Simulation summary

Formula	Space group	Case	Theory	Remark	ν_res, lowest resonant scattering frequency of phonons, sharp or broad, from phase shifts [THz]
indium gallium zinc oxide (ZnInGaO4)	No. 160	Li(Ga), ordered model, charge -2	r2SCAN + T-matrix	not checked against measurements; the defect's scattering is probably a little low; a charged defect's resonance can depend on the cell's size; the real, disordered material conducts heat much less well	2.2